Calculated properties

When cubic SrO (100) deposited on cubic CsPbCl3 (100) is calculated with r2SCAN+rVV10, the work of separation is 0.561 J/m², the shortest distance across is 2.24 Å and the interface dipole is -1.04 eV.
When trigonal BaMg2As2 (0001) deposited on trigonal CaCd2P2 (0001) is calculated with r2SCAN+rVV10, the work of separation is 1.58 J/m², the shortest distance across is 2.69 Å and the interface dipole is -0.641 eV.